| Formula | Case | Functional | Remark | Transition level above valence band of amorphous ZrO2 (0/-1) [eV] |
|---|---|---|---|---|
| oxygen-vacancy–chlorine complex near the interface of an amorphous ZrO₂ film on amorphous Al₂O₃ | 0.1 Å into the amorphous Al2O3 from interface 1 | TASK | one site in one model; one charge is only metastable; the same calculation in HSE06 missed its lab check | 4.75 |